r2SCAN+rVV10 gives trigonal BSeF in P3m1 an rms atomic displacement of boron per Cartesian direction at 0 K of 0.060 Å, an rms atomic displacement of selenium per Cartesian direction at 0 K of 0.042 Å and an rms atomic displacement of fluorine per Cartesian direction at 0 K of 0.072 Å. r2SCAN meta-GGA gives AuF4 in Fdd2 an rms atomic displacement of gold per Cartesian direction at 0 K of 0.035 Å and an rms atomic displacement of fluorine per Cartesian direction at 0 K of 0.071 Å. r2SCAN meta-GGA gives monoclinic Eu(CH3ON)2(HCO2)3 in C2 an rms atomic displacement of nitrogen per Cartesian direction at 0 K of 0.085 Å, an rms atomic displacement of hydrogen per Cartesian direction at 0 K of 0.164 Å, an rms atomic displacement of europium per Cartesian direction at 0 K of 0.036 Å, an rms atomic displacement of carbon per Cartesian direction at 0 K of 0.073 Å and an rms atomic displacement of oxygen per Cartesian direction at 0 K of 0.075 Å. r2SCAN+U predicts that rhombohedral NiFeO3 (nickel iron oxide) in R3 has an rms atomic displacement of nickel per Cartesian direction at 0 K of 0.038 Å, an rms atomic displacement of iron per Cartesian direction at 0 K of 0.036 Å and an rms atomic displacement of oxygen per Cartesian direction at 0 K of 0.053 Å. r2SCAN meta-GGA predicts that tetragonal AgScCr2O8 (silver scandium chromium oxide) in I-4m2 has an rms atomic displacement of silver per Cartesian direction at 0 K of 0.042 Å, an rms atomic displacement of scandium per Cartesian direction at 0 K of 0.047 Å, an rms atomic displacement of chromium per Cartesian direction at 0 K of 0.040 Å and an rms atomic displacement of oxygen per Cartesian direction at 0 K of 0.066 Å. r2SCAN meta-GGA gives tetragonal CaBa2Si4B2O14 in I-42m an rms atomic displacement of barium per Cartesian direction at 0 K of 0.038 Å, an rms atomic displacement of calcium per Cartesian direction at 0 K of 0.047 Å, an rms atomic displacement of silicon per Cartesian direction at 0 K of 0.041 Å, an rms atomic displacement of boron per Cartesian direction at 0 K of 0.050 Å and an rms atomic displacement of oxygen per Cartesian direction at 0 K of 0.058 Å. r2SCAN meta-GGA gives monoclinic RbCuGaF6 (rubidium copper gallium fluoride) in C2 an rms atomic displacement of rubidium per Cartesian direction at 0 K of 0.053 Å, an rms atomic displacement of copper per Cartesian direction at 0 K of 0.047 Å, an rms atomic displacement of gallium per Cartesian direction at 0 K of 0.043 Å and an rms atomic displacement of fluorine per Cartesian direction at 0 K of 0.069 Å. r2SCAN+rVV10 gives CdSnSbAs in Cc an rms atomic displacement of cadmium per Cartesian direction at 0 K of 0.048 Å, an rms atomic displacement of tin per Cartesian direction at 0 K of 0.041 Å, an rms atomic displacement of antimony per Cartesian direction at 0 K of 0.041 Å and an rms atomic displacement of arsenic per Cartesian direction at 0 K of 0.045 Å.